Simulation summary

r2SCAN meta-GGA gives LaYTeO₆ [P3̄1c, trigonal] a 5s-projected electron count per Te site in the occupied bands of 0.7, a band center ε_5s − E_VBM of occupied Te states of -8.57 eV, a 5p-projected electron count per Te site in the occupied bands of 1.2, a band center ε_5p − E_VBM of occupied Te states of -4.73 eV, a 2p-projected electron count per O site in the occupied bands of 4.9 and a band center ε_2p − E_VBM of occupied O states of -1.75 eV. r2SCAN meta-GGA predicts that Ta3V2Ge3 [P63/mcm] has a 4p-projected electron count per Ge site in the occupied bands of 3.0 and a centroid of the occupied Ge 4p PDOS (EF = 0) of -4.09 eV. r²SCAN+rVV10 gives C5H4NO3PSn [P21/c] a 2p-projected electron count per O site in the occupied bands of 5.0 and a band center ε_2p − E_VBM of occupied O states of -3.50 eV. r2SCAN meta-GGA gives ZrCu5Al7 [Imm2] a 4d-projected electron count per Zr site in the occupied bands of 3.4, a centroid of the occupied Zr 4d PDOS (EF = 0) of -2.26 eV, a 3d-projected electron count per Cu site in the occupied bands of 9.7, a centroid of the occupied Cu 3d PDOS (EF = 0) of -4.21 eV, a 3p-projected electron count per Al site in the occupied bands of 2.4 and a centroid of the occupied Al 3p PDOS (EF = 0) of -4.31 eV. r2SCAN meta-GGA gives Ni₃Ir₂B₂ [C2/m, monoclinic] a 3d-projected electron count per Ni site in the occupied bands of 8.8, a centroid of the occupied Ni 3d PDOS (EF = 0) of -2.24 eV, a 5d-projected electron count per Ir site in the occupied bands of 7.9, a centroid of the occupied Ir 5d PDOS (EF = 0) of -3.69 eV, a 2p-projected electron count per B site in the occupied bands of 2.7 and a centroid of the occupied B 2p PDOS (EF = 0) of -5.30 eV. r²SCAN+rVV10 gives CsMnBi [P4/nmm] a 5p-projected electron count per Cs site in the occupied bands of 6.0, a band center ε_5p − E_VBM of occupied Cs states of -9.78 eV, a 3d-projected electron count per Mn site in the occupied bands of 5.4, a band center ε_3d − E_VBM of occupied Mn states of -3.31 eV, a 6s-projected electron count per Bi site in the occupied bands of 1.8 and a band center ε_6s − E_VBM of occupied Bi states of -10.39 eV. r2SCAN meta-GGA predicts that CsSbO(OH)₄ [P1̄, triclinic] has a 5p-projected electron count per Cs site in the occupied bands of 6.0, a band center ε_5p − E_VBM of occupied Cs states of -5.54 eV, a 5s-projected electron count per Sb site in the occupied bands of 0.7, a band center ε_5s − E_VBM of occupied Sb states of -7.93 eV, a 5p-projected electron count per Sb site in the occupied bands of 1.1 and a band center ε_5p − E_VBM of occupied Sb states of -4.34 eV. r2SCAN meta-GGA gives Li₂ZnF₄ [C2/m, monoclinic] a 3d-projected electron count per Zn site in the occupied bands of 10, a band center ε_3d − E_VBM of occupied Zn states of -2.60 eV, a 2p-projected electron count per F site in the occupied bands of 5.8 and a band center ε_2p − E_VBM of occupied F states of -2.30 eV. r²SCAN+rVV10 gives HfTeSe [C2/m, monoclinic] a 5d-projected electron count per Hf site in the occupied bands of 2.7, a 5s-projected electron count per Te site in the occupied bands of 1.8, a band center ε_5s − E_VBM of occupied Te states of -11.16 eV, a 5p-projected electron count per Te site in the occupied bands of 4.4, a band center ε_5p − E_VBM of occupied Te states of -2.64 eV and a 4p-projected electron count per Se site in the occupied bands of 4.5. r²SCAN+U gives Bi₂FeHfO₆ [P2₁/c, monoclinic] a 6s-projected electron count per Bi site in the occupied bands of 1.8, a band center ε_6s − E_VBM of occupied Bi states of -8.99 eV, a 6p-projected electron count per Bi site in the occupied bands of 1.3, a band center ε_6p − E_VBM of occupied Bi states of -4.76 eV, a 3d-projected electron count per Fe site in the occupied bands of 6.2 and a band center ε_3d − E_VBM of occupied Fe states of -3.30 eV. r2SCAN meta-GGA gives Pd7SnBi2As2 [I4/mmm] a 6s-projected electron count per Bi site in the occupied bands of 1.8, a centroid of the occupied Bi 6s PDOS (EF = 0) of -10.93 eV, a 6p-projected electron count per Bi site in the occupied bands of 3.0, a centroid of the occupied Bi 6p PDOS (EF = 0) of -3.06 eV, a 4s-projected electron count per As site in the occupied bands of 1.7 and a centroid of the occupied As 4s PDOS (EF = 0) of -11.55 eV. r2SCAN meta-GGA gives La₂Zn₃In₃ [Pmmm, orthorhombic] a 5s-projected electron count per In site in the occupied bands of 1.3, a centroid of the occupied In 5s PDOS (EF = 0) of -5.11 eV, a 5p-projected electron count per In site in the occupied bands of 2.2 and a centroid of the occupied In 5p PDOS (EF = 0) of -2.27 eV. r2SCAN meta-GGA gives Fr₂RbPbF₆ [Fm3̄m, cubic] a 2p-projected electron count per F site in the occupied bands of 5.7 and a band center ε_2p − E_VBM of occupied F states of -3.60 eV. r2SCAN meta-GGA gives Sc₈Sb₃PTe₄ [R3̄m, rhombohedral] a 3p-projected electron count per P site in the occupied bands of 4.1, a centroid of the occupied P 3p PDOS (EF = 0) of -3.61 eV, a 5s-projected electron count per Te site in the occupied bands of 1.7, a centroid of the occupied Te 5s PDOS (EF = 0) of -12.42 eV, a 5p-projected electron count per Te site in the occupied bands of 4.7 and a centroid of the occupied Te 5p PDOS (EF = 0) of -4.04 eV. r2SCAN meta-GGA predicts that IrSiTe [P2₁/c, monoclinic] has a 5d-projected electron count per Ir site in the occupied bands of 8.1, a band center ε_5d − E_VBM of occupied Ir states of -3.10 eV, a 3p-projected electron count per Si site in the occupied bands of 2.6, a band center ε_3p − E_VBM of occupied Si states of -3.47 eV, a 5s-projected electron count per Te site in the occupied bands of 1.8 and a band center ε_5s − E_VBM of occupied Te states of -11.75 eV. r2SCAN meta-GGA gives Ca3PtSn3Ge2 [P-62m] a 4s-projected electron count per Ge site in the occupied bands of 1.6, a centroid of the occupied Ge 4s PDOS (EF = 0) of -8.39 eV, a 4p-projected electron count per Ge site in the occupied bands of 3.5 and a centroid of the occupied Ge 4p PDOS (EF = 0) of -2.55 eV. r2SCAN meta-GGA predicts that NiInIO₆ [P4₂nm, tetragonal] has a 3d-projected electron count per Ni site in the occupied bands of 8.2, a band center ε_3d − E_VBM of occupied Ni states of -1.43 eV, a 5s-projected electron count per In site in the occupied bands of 0.5, a band center ε_5s − E_VBM of occupied In states of -6.25 eV, a 5p-projected electron count per In site in the occupied bands of 0.7 and a band center ε_5p − E_VBM of occupied In states of -4.72 eV. r2SCAN meta-GGA predicts that FeCo2Ir [P4/mmm] has a 3d-projected electron count per Fe site in the occupied bands of 6.6, a centroid of the occupied Fe 3d PDOS (EF = 0) of -3.21 eV, a 3d-projected electron count per Co site in the occupied bands of 7.7, a centroid of the occupied Co 3d PDOS (EF = 0) of -2.77 eV, a 5d-projected electron count per Ir site in the occupied bands of 8.2 and a centroid of the occupied Ir 5d PDOS (EF = 0) of -3.26 eV. r²SCAN+rVV10 predicts that C₁₆H₁₈Cu₄I₄N₆ [P1̄, triclinic] has a 3d-projected electron count per Cu site in the occupied bands of 9.8, a band center ε_3d − E_VBM of occupied Cu states of -1.23 eV, a 2p-projected electron count per C site in the occupied bands of 2.6, a band center ε_2p − E_VBM of occupied C states of -6.44 eV, a 2p-projected electron count per N site in the occupied bands of 3.3 and a band center ε_2p − E_VBM of occupied N states of -5.82 eV. r2SCAN meta-GGA gives CuAg4Au4 [I4/mmm] a 3d-projected electron count per Cu site in the occupied bands of 9.8, a centroid of the occupied Cu 3d PDOS (EF = 0) of -2.32 eV, a 4d-projected electron count per Ag site in the occupied bands of 9.9, a centroid of the occupied Ag 4d PDOS (EF = 0) of -4.75 eV, a 5d-projected electron count per Au site in the occupied bands of 9.8 and a centroid of the occupied Au 5d PDOS (EF = 0) of -4.35 eV. r2SCAN meta-GGA predicts that Ta6Mo3Fe [P21/m] has a 5d-projected electron count per Ta site in the occupied bands of 4.0, a centroid of the occupied Ta 5d PDOS (EF = 0) of -2.10 eV, a 4d-projected electron count per Mo site in the occupied bands of 5.3, a centroid of the occupied Mo 4d PDOS (EF = 0) of -2.10 eV, a 3d-projected electron count per Fe site in the occupied bands of 6.8 and a centroid of the occupied Fe 3d PDOS (EF = 0) of -2.05 eV. r2SCAN meta-GGA gives ScZn₂Si [P4/mmm, tetragonal] a 3d-projected electron count per Sc site in the occupied bands of 2.4, a centroid of the occupied Sc 3d PDOS (EF = 0) of -2.23 eV, a 3d-projected electron count per Zn site in the occupied bands of 10, a centroid of the occupied Zn 3d PDOS (EF = 0) of -7.67 eV, a 3p-projected electron count per Si site in the occupied bands of 3.5 and a centroid of the occupied Si 3p PDOS (EF = 0) of -3.33 eV. r²SCAN+rVV10 predicts that Ba₂N₂Te [C2/m, monoclinic] has a 5p-projected electron count per Te site in the occupied bands of 5.3 and a band center ε_5p − E_VBM of occupied Te states of -1.88 eV. r2SCAN meta-GGA predicts that MnRuAs₂ [Pmn2₁, orthorhombic] has a 4p-projected electron count per As site in the occupied bands of 3.6 and a centroid of the occupied As 4p PDOS (EF = 0) of -4.33 eV. r2SCAN meta-GGA predicts that Y₇Zn₂Te₂ [Imm2, orthorhombic] has a 4d-projected electron count per Y site in the occupied bands of 2.2, a centroid of the occupied Y 4d PDOS (EF = 0) of -1.54 eV, a 3d-projected electron count per Zn site in the occupied bands of 9.9, a centroid of the occupied Zn 3d PDOS (EF = 0) of -7.12 eV, a 5s-projected electron count per Te site in the occupied bands of 1.6 and a centroid of the occupied Te 5s PDOS (EF = 0) of -12.50 eV. r2SCAN meta-GGA predicts that LaMgIn₆ [P4/mmm, tetragonal] has a 5p-projected electron count per In site in the occupied bands of 2.0 and a centroid of the occupied In 5p PDOS (EF = 0) of -2.86 eV. r2SCAN meta-GGA gives Gd₂NF₃ [Ibam, orthorhombic] a 5d-projected electron count per Gd site in the occupied bands of 1.3, a band center ε_5d − E_VBM of occupied Gd states of -3.46 eV, a 4f-projected electron count per Gd site in the occupied bands of 7.1, a band center ε_4f − E_VBM of occupied Gd states of -3.27 eV, a 2p-projected electron count per N site in the occupied bands of 4.1 and a band center ε_2p − E_VBM of occupied N states of -1.02 eV. r2SCAN meta-GGA gives Bi₃Pt₃O₁₁ [Pn3̄, cubic] a 6s-projected electron count per Bi site in the occupied bands of 1.8, a centroid of the occupied Bi 6s PDOS (EF = 0) of -9.43 eV, a 6p-projected electron count per Bi site in the occupied bands of 1.3, a centroid of the occupied Bi 6p PDOS (EF = 0) of -4.67 eV, a 5d-projected electron count per Pt site in the occupied bands of 7.6 and a centroid of the occupied Pt 5d PDOS (EF = 0) of -4.42 eV. r²SCAN+rVV10 predicts that La2Sn3Bi3 [Pmmm] has a 5p-projected electron count per Sn site in the occupied bands of 2.4, a centroid of the occupied Sn 5p PDOS (EF = 0) of -2.61 eV, a 6s-projected electron count per Bi site in the occupied bands of 1.8, a centroid of the occupied Bi 6s PDOS (EF = 0) of -10.98 eV, a 6p-projected electron count per Bi site in the occupied bands of 3.1 and a centroid of the occupied Bi 6p PDOS (EF = 0) of -2.76 eV. r²SCAN+rVV10 predicts that Al₂Si₂O₅(OH)₄ [Cc, monoclinic] has a 3p-projected electron count per Al site in the occupied bands of 0.7, a band center ε_3p − E_VBM of occupied Al states of -3.70 eV, a 1s-projected electron count per H site in the occupied bands of 0.3, a band center ε_1s − E_VBM of occupied H states of -5.57 eV, a 3p-projected electron count per Si site in the occupied bands of 0.9 and a band center ε_3p − E_VBM of occupied Si states of -5.08 eV. r2SCAN meta-GGA gives YPdPtSi₂ [P4/nmm, tetragonal] a 4d-projected electron count per Y site in the occupied bands of 2.1, a centroid of the occupied Y 4d PDOS (EF = 0) of -2.77 eV, a 4d-projected electron count per Pd site in the occupied bands of 9.3, a centroid of the occupied Pd 4d PDOS (EF = 0) of -3.94 eV, a 5d-projected electron count per Pt site in the occupied bands of 8.9 and a centroid of the occupied Pt 5d PDOS (EF = 0) of -4.89 eV. r²SCAN+rVV10 gives C₇H₆BNO₃ [P2₁/c, monoclinic] a 2p-projected electron count per O site in the occupied bands of 4.7, a band center ε_2p − E_VBM of occupied O states of -3.83 eV, a 2p-projected electron count per N site in the occupied bands of 3.4 and a band center ε_2p − E_VBM of occupied N states of -5.75 eV.